Simulation summary

We ran r²SCAN + SOC on trigonal Cs3RbCd2H8 (cesium rubidium cadmium hydride) (space group P-3m1) and found that its spin-orbit-induced spin splitting in the valence band is 0.00 meV, its VB spin-splitting coefficient α is 0.00 eV Å, its spin splitting Δ_CB is 0.00 meV and its conduction-band spin-splitting coefficient α is 0.00 eV Å.